First-principles data

r2SCAN+U gives CuMnO6Te (Pc) a modulus of rigidity of 86 GPa and an elastic modulus of 224 GPa.